1. ScInGa2O6 (No. 146): MACE-MPA-0+D3(BJ) (machine-learned potential) bulk modulus K 169 GPa
2. SnGe2Si3N8 (No. 6): PET-OMat-S (machine-learned potential) bulk modulus K 164 GPa
3. Hf3SSe5 (No. 8): PET-OMAD-S+D3(BJ) (machine-learned potential) bulk modulus K 43 GPa
4. WMoP2As2 (No. 8): PET-MAD-S 1.6 (machine-learned potential) bulk modulus K 152 GPa
5. SnSi2CGe2 (No. 44): PET-OMat-S (machine-learned potential) bulk modulus K 81 GPa
6. SnGeSi6 (Cm): DFT (LDA) bulk modulus K 86 GPa
7. Cu3In2GaS3Se3 (No. 157): PET-MAD-S 1.6 (machine-learned potential) bulk modulus K 64 GPa
8. Ca2BrCl3 (Pm): PET-OMat-S (machine-learned potential) bulk modulus K 30 GPa
9. CoCu (No. 164): DFT-PBEsol bulk modulus K 194 GPa
10. Zn3Cd2S3Se2 (No. 8): PET-OMat-S (machine-learned potential) bulk modulus K 57 GPa
11. RbAlHf2S6 (No. 123): SevenNet-l3i5+D3(BJ) (machine-learned potential) bulk modulus K 68 GPa
12. CsK3Ag2Bi2 (No. 6): DFT-PBE bulk modulus K 14 GPa
13. BeHg2Zn2Te5 (No. 160): DFT-PBE bulk modulus K 40 GPa
14. GaAl6N7 (R3m): MACE-MPA-0 (machine-learned potential) bulk modulus K 197 GPa
15. Ni3Al5 (No. 123): MACE-MPA-0 (machine-learned potential) bulk modulus K 128 GPa
16. In3GaAs2P2 (No. 38): DFT-PBEsol bulk modulus K 63 GPa